Within harmonic transition-state theory on rev-vdW-DF2, the decomposition of surface-bound (CH3)2NNH2 to surface-bound CH3N(CH2)NH2 and H on Mo(110) with 1.7 coadsorbed C6H6 per nm² (1.75 nm² cell) (remark: this method missed its lab check on clean surfaces' barriers; may be too fast, as any rise to the separated fragments isn't counted) is found to have a log10 k<sub>fwd</sub> (s⁻¹) at 200 °C of 10.2, a log10 k<sub>fwd</sub> (s⁻¹) at 300 °C of 10.6 and a log10 k<sub>fwd</sub> (s⁻¹) at 400 °C of 10.9.